Simulation summary

Calculations on SrCdHf$_2$S$_6$ (strontium cadmium hafnium sulfide) (P$\bar{3}$1m, no. 162) with hybrid DFT (HSE06) yield a computed VBM–CBM gap of 2.66 eV.